First-principles data

When the (Oᵢ + C_N) complex in β-silicon nitride [No. 176] (charge +1, Cs symmetry, atom: the defect's O, with 1 C and 1 Si as neighbours) is calculated with r²SCAN, the C-O-Si angle is 151 °.